Computed values

Nb2SrO6 (P2_1/c, #14), Mn-on-Nb substitution, 4e (0.01, 0.53, 0.14) by r2SCAN with HSE06 band edges => emission width at 300 K (electron capture at charge 0) 0.66 eV
ordered Mg0.75Zn0.25S (P-43m, #215), Li-on-Zn substitution by r2SCAN with HSE06 band edges => emission width at 300 K (electron capture at charge 0) 0.52 eV